{"formula": "NH₂/H-terminated Si(100)-(2×1) (one of each per dimer, all NH₂ on the same side of the dimer row)", "case": "band of the N-H stretch of weakly hydrogen-bonded NH bonded to Mo and Si (one mode per cell) at the reacting site after the step N-H* + MoO2Cl2 → N-MoO2Cl* + HCl, supercell cross-section 1.2 nm²", "xc": "PBEsol", "remark": "not checked against measurements; the product may have lower forms", "per-cell infrared absorption intensity for light polarized normal to the surface [km/mol]": 19}
{"formula": "gas-phase dissociation SiMeBr3 → SiMeBr2 + Br", "xc": "ωB97M-V//ωB97X-D3(BJ)", "remark": "not checked against measurements", "bond dissociation energy at 0 K [eV]": 3.96}